Computed values

formula	symmetry	system	functional	result
BeSiP2	I-42d	Fe on Be's site, in the growth that favours it most	r²SCAN with HSE06 band edges	formation energy with Fermi level at valence band top (charge +2) 0.89 eV; formation energy with Fermi level at valence band top (charge +1) 0.63 eV; formation energy with Fermi level at valence band top (charge 0) 1.09 eV; formation energy with Fermi level at valence band top (charge -1) 2.56 eV; formation energy with Fermi level at valence band top (charge -2) 5.35 eV
Ba-Ca-Pd compound Ba3CaPd2	C2/m, monoclinic	-	r²SCAN+rVV10	layer thickness between outermost nuclei 3.89 Å; layer spacing in the crystal 7.08 Å; shortest contact between layers 4.52 Å
inverse spinel Mg2SnO4	Imma, orthorhombic	N(O) defect, Wyckoff 8i, at 0.23 0.25 0.0 in direct coordinates	r²SCAN with HSE06 band edges	unpaired electrons (charge +1) 2; unpaired electrons (charge 0) 1; unpaired electrons (charge -1) 0.00
Gd2Mo3O12	C2/c	-	r²SCAN	nearest neighbours (Mo–O) 1.74 Å; nearest neighbours (Gd–O) 2.35 Å